Simulation summary

the Ni-doped (21-31) twin boundary in hcp Ru (replacing Ru, 3.21 solute atoms per nm²) was studied in DFT-r2SCAN, where its shortest Ni–Ru interatomic distance equals 2.36 angstrom, its Ni solute Bader net charge equals -0.02 e and its normal expansion relative to the clean grain boundary equals -0.13 angstrom.